MnFeCo₃Ni₃ [No. 115] was studied in MEAM (force field), where its incompressibility equals 189 GPa. CsCl-type AlRu was studied in PET-MAD-S 1.6 (machine-learned potential), where its incompressibility equals 200 GPa. As measured, it has a bulk modulus of 208 GPa. Within SevenNet-l3i5 (machine-learned potential), CsRbTiCl₆ [No. 216] is found to have an incompressibility of 10 GPa. Within MACE-MPA-0 (machine-learned potential), MnNiAs₂ [No. 164] (remark: not the ground state; doubtful: it relaxed to a cell whose proportions differ from the given one's by over 8%) is found to have an incompressibility of 98 GPa. Pb₂In₂O₅ [No. 46] was studied in SevenNet-l3i5 (machine-learned potential), where its incompressibility equals 66 GPa. V₄CN₃ [No. 221] (7.5 GPa) was studied in GGA-PBEsol, where its incompressibility equals 374 GPa. Within GGA-PBE, Al [No. 225] is found to have an incompressibility of 79 GPa. Measurements on it find a bulk modulus of 75.5 GPa (293 K). hcp Mg [No. 194] was studied in GGA-PBE, where its incompressibility equals 37 GPa. Experimentally, Mg (P63/mmc) has a bulk modulus of 35.7 GPa.